Computed values

At the DFT (r2SCAN) level, W substituting for Bi in La8Bi3Te4Se [R-3m] (1 in 6) shows an a-axis lattice constant of 9.189 Å, a unit cell dimension c of 22.50 Å, a mean distance between the dopant and its 6 nearest neighbours of 2.921 Å and a change in cell volume per atom of -0.772 %.
At the DFT (PBEsol) level, Zn substituting for Cd (next to 3 S and 3 Se) in PbCd4S3Se2 [C2/m] (1 in 12) shows a substitution energy of 0.2 eV.
At the PET-MAD-S 1.6 (machine-learned potential) level, Cu3AgGe4P4S4 [R3m] shows a mean atomic volume of 20 Å³/atom.
At the hybrid DFT (HSE06) level, ZrTiNbN3 [C2/c] shows a DOS near EF (about ±0.4 eV) of 0.332 states/eV per atom.
At the DFT (PBEsol) level, the (010) face of Ca3Mg2In2 [Immm] (10.0 Å thick film) shows a vacuum work function of 3.5 eV.
According to DFT (r2SCAN), Ge substituting for Si in Sc2Fe3Si [P63/mmc] (1 in 6) has a DOS near EF (about ±0.4 eV) of 0.727 states/eV per atom, a spin polarization around the Fermi energy of -38.44 %, a total magnetic moment per cell of 31.83 μ_B and a highest spin magnetic moment among all atomic sites of 2.417 μ_B.
At the HISS level, the (100) face of ScGe2 [Cmcm] (5.8 Å thick film) shows a DOS near EF (about ±0.2 eV) of 0.497 states/eV per atom.
According to DFT (PBEsol), the (100) face of HfPd4In3 [I4/mmm] (6.9 Å thick film) has a calculated Eg of 0.0 eV.
According to MVS, a neutral Al vacancy in Zr8Al2C3N3 [P-3m1] (48-atom cell) has a DOS near EF (about ±0.4 eV) of 0.321 states/eV per atom.
According to hybrid DFT (HSE06), Sr2ScAgTe4 [P2/m] has a Voigt–Reuss–Hill shear modulus of 20.24 GPa, an isotropic Young's modulus in the Voigt–Reuss–Hill (VRH) scheme of 52.52 GPa, a Hill-averaged Poisson ratio of 0.297, an isotropic aggregate VP of 3.575 km s⁻¹, a polycrystalline transverse sound velocity of 1.920 km s⁻¹ and a Debye temperature (elastic) of 201.7 K.
At the DFT (PBEsol) level, the (11-20) surface of rhombohedral NdOF [R-3m] (3.9 Å film) shows a magnetization M of 1.0 μB per atom.
According to EAM (force field), PtPd4Ag4 [I4/mmm] has a Voigt–Reuss–Hill shear modulus of 42.37 GPa, an isotropic Young's modulus in the Voigt–Reuss–Hill (VRH) scheme of 116.1 GPa, an elastic stiffness coefficient c11 of 207.3 GPa, an elastic stiffness coefficient c12 of 94.59 GPa, an elastic stiffness coefficient c13 of 136.8 GPa and an elastic stiffness coefficient c33 of 193.6 GPa.